Within PET-OMat-S (machine-learned potential), La6PtSe5 (#12) is found to have a Hill-averaged shear modulus GH of 28.11 GPa, an isotropic Young's modulus in the Voigt–Reuss–Hill (VRH) scheme of 73.53 GPa, a VRH Poisson's ratio of 0.308, a longitudinal acoustic velocity (polycrystalline average) of 3.835 km/s, a polycrystalline shear wave velocity of 2.020 km/s and a Debye characteristic temperature from elastic data of 219.9 K.